First-principles data

Within DFT-r2SCAN, ZnInCrS4(110) (Imma) (terminated by half a plane of Zn, with S beneath, from the bulk band edges) is found to have an ionization potential of 6.14 eV.
Sr3NiScO6(11-1) (C2/c) (terminated by 2 Sr, with O beneath) was studied in r2SCAN+U, where its tensile surface stress averaged over directions equals 0.9 N/m.
Vacancy-mediated N diffusion on the S sublattice in bulk 2H-MoS2 (q = -1, unpaired electrons: 2) was studied in RPA+ on r2SCAN's orbitals (remark: The program warned of lost_moment and saddle_point; this method missed its lab check), where its migration barrier (within the (0 0 1) plane) equals 2.44 eV.
ScHfCoIr(100) (F-43m) (terminated by half a plane of CoIr, with ScHf beneath) was studied in DFT-r2SCAN, where its work function equals 4.11 eV.
LiAuS(111) (Fddd) (terminated by half a plane of Au, with Li beneath) was studied in DFT-r2SCAN, where its surface energy equals 0.66 J/m².
Within DFT-r2SCAN, NdCoC2(001) (Cc) (terminated by half a plane of Nd, with Co beneath and, on the other side, terminated by half a plane of Nd, with C beneath) is found to have a mean surface energy of 2.32 J/m² and a mean tensile surface stress averaged over directions of -0.1 N/m.
The (001) surface of Ti3B4 (Immm) (ending in Ti over B) was studied in DFT-r2SCAN, where its tensile surface stress averaged over directions equals 3.0 N/m.
Se on O's site in Mg2OSe (Pmmn) was studied in r2SCAN with HSE06 band edges, where its unpaired electrons (charge +1) equals 1 and its unpaired electrons (charge 0) equals 0.00.